crystal & space group & case & method & remark & diffusion activation energy at constant vacancy concentration [eV] \\
\hline
molybdenum monocarbide & No. 187 & vacancy-mediated migration of Ir, on the C sublattice, in a pair with one C vacancy & RPBE on r2SCAN geometries & the same calculation in r2SCAN missed its lab check; may not be converged with the cell's size; an upper bound & 1.81 \\
Ru2Al3 & I4/mmm & Bi migration by the vacancy mechanism, on Al's site, paired with a vacancy of Al & PBEsol on r2SCAN geometries & the same calculation in r2SCAN missed its lab check; an upper bound & 0.95 \\